Within scalar-relativistic MP2, the isolated neutral O–Hf diatomic system (lowest electronic state found, head-on collision, by centre-of-mass energy) (remark: not checked against measurements; lacks spin-orbit coupling, which matters here) is found to have a r$_{min}$(E = 1 eV) of 1.286 Å, a r$_{min}$(E = 3 eV) of 1.258 Å, a r$_{min}$(E = 10 eV) of 1.183 Å, a r$_{min}$(E = 30 eV) of 1.052 Å and a r$_{min}$(E = 100 eV) of 0.856 Å.

the isolated neutral Y–Lu diatomic system (lowest electronic state found, head-on collision, by centre-of-mass energy) was studied in scalar-relativistic MP2 (remark: not checked against measurements), where its r$_{min}$(E = 1 eV) equals 2.091 Å, its r$_{min}$(E = 30 eV) equals 1.449 Å, its r$_{min}$(E = 100 eV) equals 1.169 Å, its r$_{min}$(E = 300 eV) equals 0.929 Å and its r$_{min}$(E = 1000 eV) equals 0.689 Å.

Within scalar-relativistic Hartree-Fock, the isolated neutral Ar–Cu diatomic system (lowest electronic state found, head-on collision, by centre-of-mass energy) (remark: not checked against measurements) is found to have a r$_{min}$(E = 1 eV) of 2.268 Å, a r$_{min}$(E = 3 eV) of 1.818 Å, a r$_{min}$(E = 10 eV) of 1.485 Å, a r$_{min}$(E = 30 eV) of 1.213 Å, a r$_{min}$(E = 100 eV) of 0.922 Å and a r$_{min}$(E = 300 eV) of 0.701 Å.

the isolated neutral B–Si diatomic system (lowest electronic state found, head-on collision, by centre-of-mass energy) was studied in scalar-relativistic CCSD(T) (remark: not checked against measurements), where its r$_{min}$(E = 10 eV) equals 1.182 Å, its r$_{min}$(E = 30 eV) equals 0.938 Å, its r$_{min}$(E = 100 eV) equals 0.648 Å, its r$_{min}$(E = 300 eV) equals 0.4471 Å, its r$_{min}$(E = 1000 eV) equals 0.2685 Å and its r$_{min}$(E = 3000 eV) equals 0.1447 Å.

Within scalar-relativistic MP2, the isolated neutral C–Y diatomic system (lowest electronic state found, head-on collision, by centre-of-mass energy) (remark: not checked against measurements) is found to have a r$_{min}$(E = 1000 eV) of 0.3953 Å and a r$_{min}$(E = 3000 eV) of 0.2486 Å.

the isolated neutral Nb–Os diatomic system (lowest electronic state found, head-on collision, by centre-of-mass energy) was studied in scalar-relativistic MP2 (remark: not checked against measurements), where its r$_{min}$(E = 300 eV) equals 0.941 Å, its r$_{min}$(E = 1000 eV) equals 0.714 Å and its r$_{min}$(E = 3000 eV) equals 0.525 Å.

Within scalar-relativistic r²SCAN, the isolated neutral Co–Ag diatomic system (lowest electronic state found, head-on collision, by centre-of-mass energy) (remark: not checked against measurements) is found to have a r$_{min}$(E = 300 eV) of 0.824 Å, a r$_{min}$(E = 1000 eV) of 0.607 Å and a r$_{min}$(E = 3000 eV) of 0.4343 Å.

the isolated neutral Ge–Bi diatomic system (lowest electronic state found, head-on collision, by centre-of-mass energy) was studied in scalar-relativistic LDA (remark: not checked against measurements), where its r$_{min}$(E = 300 eV) equals 0.937 Å, its r$_{min}$(E = 1000 eV) equals 0.696 Å and its r$_{min}$(E = 3000 eV) equals 0.509 Å.

the isolated neutral K–Tc diatomic system (lowest electronic state found, head-on collision, by centre-of-mass energy) was studied in scalar-relativistic PBE0 (remark: not checked against measurements), where its r$_{min}$(E = 1000 eV) equals 0.567 Å and its r$_{min}$(E = 3000 eV) equals 0.3882 Å.

Within scalar-relativistic PBE0, the isolated neutral Li–Pt diatomic system (lowest electronic state found, head-on collision, by centre-of-mass energy) (remark: not checked against measurements; lacks spin-orbit coupling, which matters here) is found to have a r$_{min}$(E = 1 eV) of 1.525 Å, a r$_{min}$(E = 3 eV) of 1.401 Å, a r$_{min}$(E = 10 eV) of 1.193 Å, a r$_{min}$(E = 30 eV) of 0.979 Å and a r$_{min}$(E = 100 eV) of 0.741 Å.

the isolated neutral He–I diatomic system (lowest electronic state found, head-on collision, by centre-of-mass energy) was studied in scalar-relativistic PBE0 (remark: not checked against measurements), where its r$_{min}$(E = 1 eV) equals 1.963 Å, its r$_{min}$(E = 3 eV) equals 1.628 Å, its r$_{min}$(E = 10 eV) equals 1.264 Å, its r$_{min}$(E = 30 eV) equals 0.969 Å, its r$_{min}$(E = 100 eV) equals 0.699 Å and its r$_{min}$(E = 300 eV) equals 0.4747 Å.

the isolated neutral V–Re diatomic system (lowest electronic state found, head-on collision, by centre-of-mass energy) was studied in scalar-relativistic r²SCAN (remark: not checked against measurements), where its r$_{min}$(E = 300 eV) equals 0.838 Å, its r$_{min}$(E = 1000 eV) equals 0.629 Å and its r$_{min}$(E = 3000 eV) equals 0.452 Å.